Computed values

Cs3Au2I (Immm)
functional: r2SCAN+SOC
E_f: -0.78 eV/atom

TaWZr2C4 (P2/m)
functional: optB88-vdW
density of electronic states g(E) within roughly 0.2 eV on either side of the Fermi level: 0.314 states/eV per atom

BaInGa3 (I-4m2), +2% (001) biaxial strain
functional: GGA-PBEsol
remark: without LO-TO splitting
highest Γ-point phonon frequency: 200 cm^-1

In3P2As (C222)
functional: PET-OMAD-S+D3(BJ) (machine-learned potential)
mean atomic volume: 25.5 Å^3/atom